Formula & Symmetry & Functional & Density ρ [g/cc] & Decomposition energy ΔE$_d$ (compound minus competing phases) [meV/atom] & Crystal binding energy relative to isolated atoms [eV/atom] \\
\hline
yttrium zirconate (Y$_2$Zr$_2$O$_7$) & Ama2, #40 & r2SCAN & 5.48 & 40 & 7.39 \\